Simulation summary

Q: What does LC-ωPBE-D3(BJ)/SMD//B3LYP-D4 give for the aqueous reaction H2O + SiH(GeH3)(SiH3)2 → SiH(OH)(GeH3)(SiH3) + SiH4 (undissociated molecules at 1 mol/L in pure water, no explicit solvent) (remark: checked against only a few measurements)?
A: The Gibbs energy of reaction at 25 °C is -47.0 kJ/mol.

Q: What does DD-r2SCAN + one-dimensional multiphonon theory with HSE06 coupling give for interstitial H in alpha-Al2O3 in R-3c (net spin 0 μB at charge +1 and 1 μB at charge 0) (remark: one charge is never the lowest (negative U); one vibration describes it poorly; from an extrapolated curve; other routes probably dominate; such values missed their lab check badly, and real capture can be far faster)?
A: The direct multiphonon capture cross-section at 300 K (electron capture at charge +1) is 1.1e-15 cm².

Q: What does r2SCAN + Boltzmann transport with a constant relaxation time give for tetragonal Ca7Ni4Sn13 in P4/m (relaxed using the r2SCAN functional) (remark: this method missed its lab check on Hall coefficients for a constant mean free path; so anisotropic that a polycrystal's value can lie far from the mean)?
A: The ordinary weak-field Hall coefficient at 295 K (negative if electron-like) (field along a) is 5.48 ×10⁻¹⁰ m³/C, the ordinary weak-field Hall coefficient at 295 K (negative if electron-like) (field along c) is 23.5 ×10⁻¹⁰ m³/C and the ordinary weak-field Hall coefficient at 295 K (negative if electron-like) (averaged over directions) is 11.5 ×10⁻¹⁰ m³/C.

Q: What does r2SCAN on r2SCAN+rVV10 geometries give for the reaction Si-CH3 + NH3 → Si-NH2 + CH4 of one molecule with one Si-CH3 bond in hydrogenated a-SiCN containing 39 atom % H (Si36N22C28H54 supercell) (for one 1.85 Å Si–C bond selected for low product energy, attacked Si coordinated by 2 N and 2 C, leaving C by 3 H and 1 Si, at 108°, 110° and 114° to the breaking bond) (remark: barely checked against measurements; the glass is a bond-switching model; probably about 0.2 eV too low, to judge by coupled cluster on molecules)?
A: The transition-state energy (relative to the free gas and the empty glass) is 3.66 eV and the activation barrier (from the molecule's lowest state beside the bond) is 3.76 eV.

Task: estimate the PBEsol on HSE06 geometries result for a V_Si-V_N pair in sinoite (Si2N2O) (charge 0, spin 1/2, about C1 symmetry, nucleus: Si with 1 O at 1.63 Å and 3 N at 1.72 to 1.73 Å, 1.72 Å from the atom with the most spin, mean of 2 alike).
Answer: net spin on the atom (in its Voronoi cell) 0.005 electrons

Task: estimate the PBE0-D3(BJ) on r2SCAN+rVV10 geometries result for one H2 molecule in borophosphosilicate glass (Si28B6P4O75, B:P:Si = 3:2:14) (migration bottleneck in a single cell, within a ring of 7 Si, 1 B, 3 P and 11 O, nearest atom of the unperturbed glass 2.42 Å from the center, H–O the shortest contact at 2.25 Å) (remark: not checked against measurements; the glass is a bond-switching model).
Answer: barrier to permeation (highest point of the easiest path through the glass, relative to the free gas) 0.10 eV and barrier to diffusion (highest point of the easiest path through the glass, relative to the lowest site) 0.26 eV

Task: estimate the DFT-PBEsol result for a 2-atom Au nanocluster on a single-layer 1T-HfS2 nanosheet (adsorbed without reacting with the surface) (remark: the same calculation in r2SCAN+rVV10 missed its lab check).
Answer: energy of the heaped or upright form less the flat-lying form 0.02 eV

Task: estimate the DFT-HSE06 result for Si_C in zinc-blende SiC (global-minimum configuration found for each charge state) (remark: not checked against measurements).
Answer: transition level above the valence band top at a hydrostatic volume change of -1.5% (+1/0) 0.377 eV, transition level above the valence band top at a hydrostatic volume change of +1.5% (+1/0) 0.335 eV, transition level above the valence band top at -2% biaxial strain in the (001) plane in the most favourable orientation (+1/0) 0.396 eV, transition level above the valence band top at +2% biaxial strain in the (001) plane in the most favourable orientation (+1/0) 0.228 eV, transition level above the valence band top at -1% strain under uniaxial stress along [110] in the most favourable orientation (+1/0) 0.358 eV and transition level above the valence band top at +1% strain under uniaxial stress along [110] in the most favourable orientation (+1/0) 0.332 eV

Q: What does CCSD(T)//ωB97X-D3(BJ) give for the polar dissociation of an isolated OsO2Cl molecule to OsOCl⁺ and O⁻ by electron impact (remark: not checked against measurements; some of this molecule's thresholds have a large triples correction; a ground state's spin is unsure)?
A: The thermochemical threshold energy at 0 K is 13.94 eV.

Task: estimate the rev-vdW-DF2 on r2SCAN+rVV10 geometries result for an isolated Al atom on suspended defect-free single-layer 2H-WSe2, strained 2% biaxially in tension (remark: the same calculation in r2SCAN+rVV10 missed its lab check; the saddle is unconfirmed).
Answer: energy relative to the free atom (at the transition state for passing through) 0.72 eV

Task: estimate the DFT-HSE06 result for wurtzite AlN co-doped with Ga (4.17% of cation sites) and La (4.17% of cation sites) (relaxed lattice parameters and positions (zero stress), one Al44Ga2La2N48 SQS, no configurational averaging).
Answer: static permittivity perpendicular to c (at fixed strain) 8.57 and static permittivity along c (at fixed strain) 10.13

Task: estimate the rev-vdW-DF2 result for the decomposition of surface-bound CH2CC to surface-bound CHCC and hydrogen adatom on Cu(111) (remark: not checked against measurements).
Answer: reaction energy (each species adsorbed separately) 0.76 eV

Q: What does DFT-PBEsol give for tetragonal (P42/nmc) ZrO2 co-doped with Gd on 12.5% and Ti on 6.25% of the cation sites, with compensating vacancies on 3.12% of the O sites (relaxed lattice parameters and positions (zero stress), one Zr26Gd4Ti2O62 SQS, no configurational averaging) (remark: the same calculation in r2SCAN+rVV10 missed its lab check; the tetragonal cell is distorted, and is tetragonal only on average; the cell is held, and may deform if free)?
A: The mean static permittivity (at fixed strain) is 35.8, the lowest principal static permittivity (at fixed strain) is 28.7, the middle principal static permittivity (at fixed strain) is 31.5 and the highest principal static permittivity (at fixed strain) is 47.2.

Task: estimate the DFT-r2SCAN result for an O atom (bonded to 1 In and 4 Zn at 2.00 to 2.34 Å) in In-Zn-O in the amorphous phase (In:Zn at. ratio 1:3) (quenched sample no. 2, free of defects) (remark: such values missed their lab check; a learned potential made the glass).
Answer: quadrupole coupling C_Q of ¹⁷O 2.41 MHz and field-gradient asymmetry η 0.47

Q: What does ωB97M-V//ωB97X-D3(BJ) give for gaseous SnH3(NH2) (name: amidotrihydridotin)?
A: The N 2p share of the orbital emptied by vertical ionization is 82 %, the H 1s share of the orbital emptied by vertical ionization is 12 % and the root-mean-square radius of the orbital emptied by vertical ionization is 1.5 Å.

Q: What does DFT (LDA) give for HfO2:Al (Pca2₁, 6.25% cation-site substitution, 1.56% of O sites vacant for charge balance) (Hf30Al2O63 SQS (one configuration), (001) film, in-plane strain -2% biaxial, single domain, long axis labelled 1, polarization axis labelled 3 with its sense taken from the fluorite parent) (remark: not checked against measurements)?
A: The piezoelectric constant e33 is -0.41 C/m², the piezoelectric constant e31 is 0.09 C/m², the piezoelectric constant e32 is -1.32 C/m², the piezoelectric constant e15 is 0.19 C/m² and the piezoelectric constant e24 is 1.13 C/m².

Q: What does DFT-HSE06 give for C on B's site beside a vacancy of N in free-standing monolayer h-BN (remark: such sites, shapes and spins missed their lab check)?
A: The net spin moment (charge -2) is 0.0 μB, the distance from the C atom to its nearest neighbour, N (charge -2) is 1.40 Å and the Bader charge of the C atom (charge -2) is -0.07 e.

Task: estimate the HSE06 on r2SCAN geometries result for a Ga atom (with a share of the trapped electrons; neighbours O at 1.85, 1.85 and 1.87 Å; nearest metal In at 2.57 Å; 2.69 Å from the defect) at interstitial H (charge -1; as a hydroxyl; nearest metals Zn at 2.4 Å, Zn at 2.6 Å, Ga at 2.7 Å, In at 2.8 Å and In at 2.8 Å) in amorphous 4:2:3 indium-gallium-zinc oxide (remark: such values missed their lab check; a learned potential made the glass; metals trap two of the electrons, and in HSE06 such forms are almost never as stable as charge +1; the sign means little, as η is near 1).
Answer: quadrupole coupling C_Q of ⁷¹Ga 7.6 MHz and field-gradient asymmetry η 0.72

Task: estimate the HSE06 on r2SCAN geometries result for an O atom (bonded to 3 Ga; 1.84 Å from the defect) at interstitial H (charge -1; as a hydroxyl; nearest metals Ga at 2.6 Å, Ga at 2.6 Å, In at 2.8 Å, Ga at 3.1 Å and Ga at 3.1 Å) in amorphous In-Ga oxide (In:Ga = 1:5) (remark: such values missed their lab check; a learned potential made the glass; metals trap two of the electrons, and in HSE06 such forms are almost never as stable as charge +1).
Answer: quadrupole coupling C_Q of ¹⁷O 4.74 MHz

Task: estimate the r2SCAN + spin-orbit coupling + Boltzmann transport with a constant mean free path result for L10 TiGa in P4/mmm (relaxed using the r2SCAN functional) (remark: not checked against measurements).
Answer: transverse orbital magnetoresistance Δρ/ρ (averaged over three axes, with field times mean free path at 100 T nm) 0.51 %, transverse orbital magnetoresistance Δρ/ρ (averaged over three axes, with field times mean free path at 1000 T nm) 19 %, longitudinal orbital magnetoresistance Δρ/ρ (averaged over three axes, with field times mean free path at 100 T nm) 0.29 % and longitudinal orbital magnetoresistance Δρ/ρ (averaged over three axes, with field times mean free path at 1000 T nm) 8.1 %

Q: What does r2SCAN+rVV10 give for one Mo atom adsorbed on the Ta-terminated side of a clean θ-TaN(0001) slab (remark: this method missed its lab check on barriers; the program warned about an electronic state; the slab's magnetism may be an artefact)?
A: The hopping diffusion barrier in the easiest direction is 0.305 eV.

Task: estimate the r2SCAN+rVV10 result for the reaction NH2* + H* → NH3(g) (recombinative desorption) at two neighbouring top atoms (Ga-NH2 and Ga-H) on otherwise H-terminated Al0.25Ga0.75N(0001) (H on 3 of every 4 surface atoms, 1.04 nm² slab cell) (remark: one random arrangement of the alloy; the surface rearranged as it relaxed).
Answer: Bader charge of the reacting H atom at the transition state 0.11 e and Bader charge of the reacting N atom at the transition state -1.21 e

Q: What does PBEsol ΔSCF on r2SCAN+rVV10 geometries give for a surface As atom (bonded to S and 2 Ga; level with the surface's top heavy atom; one of 4 alike) of GaAs(100)-(2×2), ending in As-S pairs (remark: its lab check passed, but had no case like this; its calibration, in a metal, may not carry over)?
A: The core-level As 3d5/2 binding energy (from the vacuum level, calibrated to one measured line) is 46.41 eV.

Task: estimate the HSE06-D3//r2SCAN+rVV10 result for CF on the 2×1 reconstructed Si(100) surface terminated by one Cl per dimer atom (non-dissociative adsorption, θ = 0.85 nm⁻²) (remark: not checked against measurements; the gap nearly closes, so it's sensitive to the cell and method; at best metastable, as a reacted form is lower in r2SCAN+rVV10).
Answer: adsorption energy (negative if bound) -0.58 eV